With binary-encounter-Bethe (BEB) theory on G0W0 levels//ωB97X-D3(BJ), we obtain for gaseous SiF(OH)3 (name: fluorotrihydroxysilane) (remark: not checked against measurements) an electron energy at the ionization cross section maximum of 98 eV.
With r²SCAN+rVV10, we obtain for an MFM capacitor of P4mm-phase PbTiO3 (001) with its O-terminated IrO2(110) top and bottom electrodes shorted (11 cation planes thick, ending in PbO, rutile IrO2 strained to fit the film, single domain, at the interface that the polarization points toward) (remark: not checked against measurements; an electrode reconstructed; an interface reacted) an areal density of Pb(film)–O(electrode) contacts of 6.6 per nm², a length of the shortest contact between lead in the film and oxygen in the electrode of 2.24 angstrom, a ⟨d⟩ of Pb(film)–O(electrode) contacts of 2.39 angstrom, an areal density of Pb(film)–Ir(electrode) contacts of 6.6 per nm², a length of the shortest contact between lead in the film and iridium in the electrode of 2.87 angstrom and a ⟨d⟩ of Pb(film)–Ir(electrode) contacts of 3.07 angstrom.
With r²SCAN, we obtain for an extra Fe atom in FSG dielectric (SiOF) (7% F) (most stable site in each amorphous cell, cell-averaged) (remark: not checked against measurements; the glass is a bond-switching model; inside a band) a (3+/2+) defect level above the top of the valence band of -1.34 eV.
Calculations on an In dangling bond (backed by two As and one O) near the interface of Al2O3 on In-terminated InAs(001) (0.7 Å into the InAs from interface 2, the lower cation-terminated (001) face of InAs against Al2O3, total charge +1, reaction: In-H → bare In + H in a nearby bond) with r²SCAN + harmonic transition-state theory (remark: one path at one site in one model; may include a change elsewhere in the stack; only H's modes are counted, with one too many at the saddle; no tunnelling; not checked against measurements) yield a reverse-rate isotope ratio, H over D, at T = 125 °C of 1.0 and a reverse-rate isotope ratio, H over D, at T = 400 °C of 1.0.
Calculations on a Zn atom (bonded to 5 O; 2.95 Å from the defect) at interstitial H (charge -1; as H on metal; nearest metals Zn at 1.7 Å, Zn at 1.7 Å, Zn at 2.6 Å, Zn at 2.7 Å and Zn at 2.9 Å) in amorphous indium-zinc oxide (1:2 In:Zn) with HSE06 on r²SCAN geometries (remark: such values missed their lab check; a learned potential made the glass; usually not the lowest form at this charge; includes a lasting rearrangement of the glass; the sign means little, as η is near 1) yield a ⁶⁷Zn NMR quadrupolar coupling parameter C_Q of -19.0 MHz.
With DD-r²SCAN, we obtain for Tc on Zn's site in wurtzite ZnO (space group P63mc) (net spin 3 μB at charge +2 and 4 μB at charge +1, in a metastable form at charge +2) (remark: from an extrapolated curve; such barriers missed their lab check, and real ones can be far lower) a classical barrier for hole capture at charge state +1 (configuration-coordinate diagram) of 0.27 eV.
With detailed balance with unit sticking on r²SCAN+rVV10//rev-vdW-DF2, we obtain for cyclo[CH2CH2CH2CH2CH2CH2CH2CH2] on the Al/Cu-terminated θ-CuAl2(101) surface (remark: the same calculation in rev-vdW-DF2 missed its lab check on binding energies) a log10(k_d/s⁻¹) for desorption at 200 °C of 11.4, a log10(k_d/s⁻¹) for desorption at 300 °C of 12.2 and a log10(k_d/s⁻¹) for desorption at 400 °C of 12.7.
Calculations on an In atom (with a share of the trapped electrons; neighbours O at 2.07, 2.13 and 2.21 Å; nearest metal In at 2.84 Å; 1.78 Å from the defect) at an O vacancy with one H 4.2 Å away (charge -1; as H on metal; the missing O was bonded to 2 In and 1 Zn; the metals nearest to the vacant site are In at 1.6 Å, In at 1.8 Å, Zn at 2.2 Å, Zn at 2.6 Å and In at 3.4 Å) in InGaZnO4 in a low-density amorphous state at 5.24 g/cm³ with HSE06 on r²SCAN geometries (remark: such values missed their lab check, which had only other elements; a learned potential made the glass; metals trap two of the electrons, and in HSE06 such forms are almost never as stable as charge +1) yield an indium-115 quadrupolar coupling C_Q of 214 MHz and an asymmetry parameter of the nuclear quadrupole interaction of 0.78.
Calculations on the reaction SiH2I2* → SiHI2* + H* on Ni/Si-terminated NiSi(111) precovered with 1.9 (EtCp) per nm² (1.54 nm² cell) with r²SCAN+rVV10//rev-vdW-DF2 (remark: not checked against measurements) yield a reaction energy for separately adsorbed reactants and products of -1.14 eV.
Calculations on F on O's site next to F on O's site in Si2N2O (space group Cmc21) (charge -1, spin 1/2, about Cs symmetry, nucleus: F with 2 Si at 1.91 to 1.92 Å, part of the defect, 1.91 Å from the atom with the most spin) with HSE (remark: this charge is never the stable one; in a test radical the isotropic part was over 25% off the all-electron value) yield an a_iso(¹⁹F) of 468 MHz and an anisotropic ¹⁹F hyperfine constant b (A∥ = a + 2b) of 145 MHz.
Calculations on a Ga atom (bonded to 4 O; 3.24 Å from the defect) at an O vacancy holding two H (charge 0; as two H on metals; the missing O was bonded to 1 In, 1 Ga and 2 Zn; nearest metals Ga at 1.8 Å, Zn at 2.1 Å, In at 2.4 Å, Zn at 2.6 Å and Ga at 3.3 Å) in amorphous multicomponent oxide with In, Ga and Zn cations in a mole ratio of 1:1:4 with HSE06 on r²SCAN geometries (remark: such values missed their lab check; a learned potential made the glass) yield a ⁷¹Ga quadrupole coupling constant (C_Q) of -13.8 MHz.
Calculations on the band of the rock of NH2 bonded to Si (4 modes per cell) at the reacting site after the step Mo(CO)6 → Mo(CO)5* + CO on β-Si3N4(0001) surface terminated with 6.0 NH2 and 6.0 NH per nm² (supercell cross-section 1.5 nm²) with rev-vdW-DF2 (remark: such values missed their lab check in r2SCAN+rVV10; the product may have lower forms) yield a mean harmonic wavenumber weighted by IR intensity of 853 cm^-1.
Calculations on F on O's site next to Ti on Hf's site in HfZrO4 (space group Pc) (polar orthorhombic phase, Hf and Zr in alternate (001) planes, charge 0, spin 1/2, on the O site with 2 Hf and 1 Zr at a mean 2.11 Å, about C1 symmetry, nucleus: F with 1 Ti at 2.15 Å, 1 Hf at 2.27 Å and 1 Zr at 2.29 Å, part of the defect, 2.15 Å from the atom with the most spin) with HSE (remark: in a test radical the isotropic part was over 25% off the all-electron value) yield a principal value of A(¹⁹F) with the smallest magnitude of -12.1 MHz, an intermediate-magnitude principal value of the ¹⁹F hyperfine tensor of -16.7 MHz, a largest-magnitude principal value of the ¹⁹F hyperfine tensor of 17.6 MHz and a core-polarisation correction to a_iso(¹⁹F) of -2.24 MHz.
Calculations on the etch step (*O)SiF(CH3)2 + HF(g) + NH3(g) → *OH + NH3(g) + SiF2(CH3)2(g) (HF breaking the last Si-O back bond, with NH3 as the proton's relay) on α-cristobalite SiO2(101) surface with 4.9 single silanols/nm² (supercell cross-section 1.63 nm²) with HSE06-D3(BJ)//r²SCAN+rVV10 (remark: r2SCAN+rVV10 missed its lab check on barriers; a barrierless path may exist; a higher saddle may lie on the way) yield a transition-state energy minus the sum of the isolated reactant energies of -0.71 eV and a reverse barrier from the adsorbed products of 0.40 eV.
With CCSD(T)//ωB97X-D3(BJ), we obtain for the gas-phase protolysis SiF3OH + H2O → SiF2(OH)2 + HF (remark: the same calculation in ωB97M-V missed its lab check on activation energies) a ΔH‡ (298 K, singlet path, vs. separated reactants) of 101.2 kJ/mol.
Calculations on the reaction Ir(C2H4)2(acac)* → Ir(C2H4)2* + acac* on Ir(211) precovered with 6.6 CH3 per nm² (1.82 nm² cell, acac: acetylacetonate) with rev-vdW-DF2 (remark: this method missed its lab check on clean surfaces' barriers; the barrier may be far too high, as the path may not begin at the reactant's lowest pose; any barrier to entering the layer is left out; DFT didn't follow the whole path) yield an apparent activation barrier, referenced to the gas-phase reactant of 0.07 eV.
Calculations on the (650) surface of Rh (space group Fm-3m) (unreconstructed, vicinal to (110)) with GGA-PBEsol (remark: not checked against measurements) yield an E_vac − E_F of 4.68 eV. Experiment gives Rh (fcc, Fm-3m) a work function of 4.75 eV (polycrystal).
Calculations on the etch step *Zr + *OH + HF(g) + H2O(g) → *Zr-F + H2O(g) + H2O(g) (HF turning OH into H2O, with H2O as the proton's relay) on monoclinic ZrO2(001) carrying 7.5 bridging OH groups per nm² (supercell cross-section 1.07 nm²) with rev-vdW-DF2//r²SCAN+rVV10 (remark: not checked against measurements) yield a combined adsorption energy E_ads of both molecules in the pre-reaction complex (negative if favourable) of -1.49 eV, a relative energy of the separated products (separated reactants = 0) of 0.05 eV, an E(separated products) − E(separated reactants) at the best site found of -0.46 eV and a reaction energy from separated reactants to adsorbed products of -1.21 eV.
With transition-state theory on HSE06-D3(BJ) on r²SCAN+rVV10 geometries, we obtain for one C atom on suspended 1H-WSe2 monolayer with a closest-spaced top–bottom pair of Se vacancies (remark: not checked against measurements; bonds of the sheet break open; only between two bound sites, not for getting free; rough, by a factor of ten or more; no tunnelling) a base-10 logarithm of the through-sheet barrier-crossing rate in s⁻¹ (from the landing position, 25 °C) of 8.4 and a base-10 logarithm of the through-sheet barrier-crossing rate in s⁻¹ (from the landing position, 400 °C) of 11.0.
Calculations on Rh_Ti in rutile (TiO2) (charge +2, spin 3/2, about C2 symmetry, nucleus: O with 1 Rh at 1.95 Å and 2 Ti at 1.96 to 1.99 Å, 1.95 Å from the atom with the most spin, mean of 2 alike) with r²SCAN on HSE06 geometries (remark: the ground state is unsure) yield a ¹⁷O C_Q of -3.76 MHz and a spin density integrated over the atom's Voronoi cell of 0.130 electrons.
Calculations on an O vacancy near the interface of Si4O5N2 on Si(001) (1.5 Å into the amorphous Si4O5N2 from interface 1) with r²SCAN (remark: one site in one model; shallow levels aren't counted) yield a stable charge q for E_V ≤ E_F ≤ E_C of Si of 0.00 e.
With GGA-PBEsol, we obtain for ZrO2:Ba,Nb (6.25 and 12.5 cat%, respectively) in the monoclinic P21/c phase (fully relaxed, single Zr26Nb4Ba2O64 SQS) (remark: not checked against measurements) a shortest pseudocubic lattice parameter of 5.171 angstrom, an intermediate-length cell edge in the pseudocubic setting of 5.230 angstrom and a largest pseudocubic lattice parameter of 5.305 angstrom.
Calculations on a single Cr adatom at a B step (with a triangular microfacet) of Ru(0001) with RPBE (remark: the same calculation in r2SCAN+rVV10 missed its lab check on barriers; functionals disagree on its spin) yield an E_d for hopping along the lower side of the step edge of 0.194 eV and an E_hop for descent over the step (from the upper edge) of 0.479 eV.
With DD-r²SCAN, we obtain for Mg_Al-H_i in wurtzite AlN (space group P63mc, no. 186) (total magnetic moment 1 μB for q = -1 and 0 μB for q = -2) (remark: one charge is never the lowest (negative U); the pair isn't bound at some charges) an offset ΔQ of the potential energy curve minima for charge states -1 and -2 of 1.53 amu^½ Å and a maximum atomic displacement between charge states -1 and -2 of 0.32 angstrom.
With r²SCAN+rVV10, we obtain for layered hexagonal (held flat) ZnO with Y on 12.5% of the cation sites and compensating vacancies on 6.25% of the cation sites (stress-free, one quasi-random Zn39Y6O48 cell) a mean Bader charge on Zn atoms of 1.30 e, a mean Bader charge on Y atoms of 2.18 e and a mean Bader charge on O atoms of -1.33 e.
With RPBE on rescaled r²SCAN geometries, we obtain for F bound to the B vacancy in NbB2 (space group P6/mmm, no. 191) (F coordination: 1 B, incl. E_f(V_B) vs. elemental B, F source: F2 gas) (remark: not checked against measurements; the real crystal is probably full of vacancies, unlike this ideal one) a dissolution energy neglecting zero-point vibrations of 1.80 eV and a solution energy with zero-point vibrational energy (ZPVE) evaluated at the r2SCAN level of 1.85 eV.
Calculations on an In atom (bonded to 5 O; to 6 O without the defect; 2.13 Å from the defect) at an O vacancy with one H 2.6 Å away (charge -1; as H on metal; the missing O was bonded to 2 In and 2 Zn; the metals nearest to the vacant site are Zn at 1.6 Å, In at 1.9 Å, In at 2.1 Å, Zn at 2.5 Å and Zn at 3.5 Å) in amorphous In-Ga-Zn oxide (In:Ga:Zn = 2:1:1) with r²SCAN (remark: not checked against measurements; a learned potential made the glass; metals trap two of the electrons, and in HSE06 such forms are almost never as stable as charge +1; without the cell's charged background, about 0.2 eV higher per unit of positive charge; with the core hole its sign may differ) yield an In 1s binding energy shift in the initial-state approximation, relative to the In mean in the pristine film of 0.63 eV and an In 1s BE shift (initial state only, same atom, defective minus pristine) of 0.55 eV.
Calculations on an O atom (bonded to 2 In and 1 Zn; 3.49 Å from the defect) at interstitial H (charge +1; as a hydroxyl; nearest metals Ga at 2.5 Å, In at 2.6 Å, In at 2.7 Å, Ga at 2.9 Å and Zn at 3.0 Å) in amorphous multicomponent oxide with In, Ga and Zn cations in a mole ratio of 1:1:2 with HSE06 on r²SCAN geometries (remark: such values missed their lab check; a learned potential made the glass) yield a ¹⁷O quadrupole coupling C_Q (eQV_zz/h) of 5.84 MHz.
Calculations on acidic Ti–N hydrolysis of TiF3-NHTi(OH)3 (oxidized Ti nitride surface cluster) with H3O⁺(aq) (explicit solvation by 3 extra waters, 1 molar etchant, hydrolytic mechanism) with LC-ωPBE-D3(BJ)/SMD//B3LYP-D4 (remark: this method missed its lab check; includes the metal's uptake of water; the metal may hold too few waters; forms with a further bridge, which can be much lower, were left out) yield a Gibbs free energy of association of the separated reactants into the reactant complex at 25 °C of -84.9 kJ/mol, a G_rel(TS) referenced to separated reactants, Ti-N bond cleavage plus H transfer, 25 °C of -38.3 kJ/mol and a ΔG of the product complex vs. separated reactants (25 °C) of -137.8 kJ/mol.
With a mean-field microkinetic model on RPBE//rev-vdW-DF2 (worse than guessing on published processes), we obtain for thermal ALD of CoSi2 on Co/Si-terminated CoSi2(110) from Co(iPr-amd)2, then SiHCl3, then H2 (doses: 10 Pa for 2 s then 100 Pa for 10 s then 100 Pa for 10 s, with 5 s purges, iPr-amd: N,N'-diisopropylacetamidinate) (remark: this model missed its lab check; the precursor already loosens a ligand as it lands; the model has no sink for the precursor's carbon, so any that stays limits growth; some by-products' volatility is assumed; the precursor may be bound too weakly, as this method favours another spin; etching; that may be false, as this functional puts deposition too far uphill; etching may be this functional's error) a net Co loading per cycle at T = 400 °C of -0.20 atoms/nm² and a net Si loading per cycle at T = 400 °C of -0.39 atoms/nm².
Calculations on the sublimation of crystalline BiBr3 as intact molecules (layered C2/m structure, 2 f.u. per primitive cell) with r²SCAN-D4//rev-vdW-DF2 (remark: the same calculation in rev-vdW-DF2 missed its lab check on differences between like compounds) yield an electronic sublimation energy (no vibrational corrections) of 125.9 kJ/mol, a sublimation enthalpy ΔH_sub at 298 K of 121.1 kJ/mol and a ΔE_disp (D4 part of the static sublimation energy) of 34.5 kJ/mol.
With rev-vdW-DF2, we obtain for MoO2Cl2* → MoOCl2* + O* on Mo3Si(110), Si-terminated, 7.4 CH3 nm⁻² precoverage (cell cross-section 1.35 nm^2) (remark: this method missed its lab check on clean surfaces' barriers; the surface itself rearranges; the layer rearranges into a higher form than its reference, and a lower one may exist; the layer has a lower arrangement that the search missed; the barrier may be far too high, as the path may not begin at the reactant's lowest pose; the barrier may be far too high, as the top wasn't joined to the reactant; no saddle, as the path falls straight to the products) a maximum energy along the proposed reaction path, relative to the adsorbed reactant of 0.74 eV.